Calculated properties

Ru(0001) with adsorbed WCl5 and no other surface species or termination layer, molecular adsorption, coverage 0.99 nm⁻² by r²SCAN+rVV10 (remark: at best metastable, as a reacted form is lower in r2SCAN+rVV10) -> adsorbate net charge from Bader analysis -0.91 e, ΔΦ 0.40 eV, size of the Hirshfeld-partitioned spin moment on the adsorbed species 0.98 Bohr magnetons
CHCHCHCHCHO* on Rh(111) by rev-vdW-DF2 -> q_ads (Bader) -0.61 e, ΔWF on adsorption, 1.01 nm² per adsorbate -0.78 eV, highest harmonic wavenumber of the adsorbate 3035 1/cm
Co(C2H5)Cl adsorbed on Co(0001) by rev-vdW-DF2 -> q_ads (Bader) -0.39 e, ΔWF on adsorption, 0.85 nm² per adsorbate -0.54 eV, highest harmonic wavenumber of the adsorbate 2979 1/cm
Hf(NEtMe)4 adsorbed on W(110), with half a layer of O in threefold hollows (2×1), molecular adsorption, coverage 0.59 nm⁻² by r²SCAN+rVV10 (remark: partly dissociated, with a bond stretched by over 18%; at best metastable, as a reacted form is lower in r2SCAN+rVV10) -> adsorbate net charge from Bader analysis 0.32 e, ΔΦ -1.39 eV
sulfur atom bound to the bare molybdenum(110) surface, θ = 0.89 nm⁻² by r²SCAN+rVV10 -> adsorbate net charge from Bader analysis -0.91 e, ΔΦ 0.05 eV, size of the Hirshfeld-partitioned spin moment on the adsorbed species 0.00 Bohr magnetons
CH3C(O)O* on Ir(111) by rev-vdW-DF2 -> q_ads (Bader) -0.46 e, ΔWF on adsorption, 1.03 nm² per adsorbate -0.80 eV, highest harmonic wavenumber of the adsorbate 3075 1/cm
NH2 on the fully Si–Cl terminated Si(111) surface, molecular adsorption, coverage 0.87 nm⁻² by r²SCAN+rVV10 (remark: distant slab atoms move, so it may depend on the cell's size; at best metastable, as a reacted form is lower in r2SCAN+rVV10; some Bader basins are ill defined) -> adsorbate net charge from Bader analysis -0.85 e
Mo(C6H6)2/hydroxylated α-Al2O3(0001), bridging OH density 15.3 nm⁻², molecular adsorption, coverage 0.73 nm⁻² by r²SCAN+rVV10 -> adsorbate net charge from Bader analysis 0.00 e, adsorption-induced vacuum level shift 0.06 eV
MoO adsorbed on Si-terminated hexagonal MoSi2(10-11) by rev-vdW-DF2 -> q_ads (Bader) -0.86 e, ΔWF on adsorption, 1.07 nm² per adsorbate -0.33 eV, highest harmonic wavenumber of the adsorbate 611 1/cm
CH3CH(CH3)NC(CH3)NC(CH2)CH3* on Cu(111) by rev-vdW-DF2 -> q_ads (Bader) -0.46 e, ΔWF on adsorption, 1.41 nm² per adsorbate -1.18 eV, highest harmonic wavenumber of the adsorbate 3105 1/cm
CHF3 on clean C54-TiSi2(001), molecular adsorption, coverage 0.64 nm⁻² by r²SCAN+rVV10 (remark: the thin slab distorts; the surface is metastable, as it has a lower form) -> adsorbate net charge from Bader analysis -0.05 e, ΔΦ -0.09 eV
CH2NCH adsorbed on the (111) facet of CoSi2 with Si as the terminating layer by rev-vdW-DF2 -> q_ads (Bader) -1.25 e, ΔWF on adsorption, 1.12 nm² per adsorbate -0.64 eV, highest harmonic wavenumber of the adsorbate 3010 1/cm
MeCpH adsorbed on α-cristobalite SiO2(101) with 4.9 single silanols per nm², molecular adsorption, coverage 0.61 nm⁻² by r²SCAN+rVV10 -> adsorbate net charge from Bader analysis 0.06 e, adsorption-induced vacuum level shift -0.23 eV
CH2NH2 adsorbed on the (111) facet of NiSi2 with Si as the terminating layer by rev-vdW-DF2 -> q_ads (Bader) -0.47 e, ΔWF on adsorption, 1.15 nm² per adsorbate 0.03 eV, highest harmonic wavenumber of the adsorbate 3418 1/cm
C2H2 adsorbed on the clean NiSi(010) surface, indexed in the Pnma setting with b shortest, molecular adsorption, coverage 0.89 nm⁻² by r²SCAN+rVV10 (remark: the thin slab distorts; the surface is metastable, as it has a lower form; some Bader basins are ill defined) -> adsorbate net charge from Bader analysis -1.42 e
SiF2CH3 adsorbed on Si-terminated MnP-type RhSi(011) (axes b < a < c) by rev-vdW-DF2 -> q_ads (Bader) -0.04 e, ΔWF on adsorption, 1.58 nm² per adsorbate -0.17 eV, highest harmonic wavenumber of the adsorbate 3027 1/cm
Ta(N(CH3)2)3 adsorbed on N-terminated ε-TaN(10-11) by rev-vdW-DF2 -> q_ads (Bader) 0.04 e, ΔWF on adsorption, 1.96 nm² per adsorbate -0.79 eV, highest harmonic wavenumber of the adsorbate 3053 1/cm
acetic acid adsorbed on TiN(111), with a full layer of O in the places of the next N, and H on one O in three, molecular adsorption, coverage 1.08 nm⁻² by r²SCAN+rVV10 (remark: an idealized termination) -> adsorbate net charge from Bader analysis -0.01 e, ΔΦ 0.00 eV
AlH(CH3)2 adsorbed on Al-terminated θ-CuAl2(001) precovered with 6.8 CH3 per nm², 1.46 nm² cell by rev-vdW-DF2 (remark: the surface itself rearranges; the layer rearranges into a higher form than its reference, and a lower one may exist) -> q_ads (Bader) -0.37 e, Δφ on adsorption -0.19 eV, highest harmonic wavenumber of the adsorbate 3032 1/cm
SiH2 adsorbed on Si-terminated ZrSi2(021) (axes c < a < b) by rev-vdW-DF2 -> q_ads (Bader) -0.27 e, ΔWF on adsorption, 0.92 nm² per adsorbate -0.29 eV, highest harmonic wavenumber of the adsorbate 2126 1/cm
HNMe2 adsorbed on 4H-SiC(0001), with one H on each top Si atom, molecular adsorption, coverage 1.02 nm⁻² by r²SCAN+rVV10 -> adsorbate net charge from Bader analysis 0.00 e, adsorption-induced vacuum level shift -0.39 eV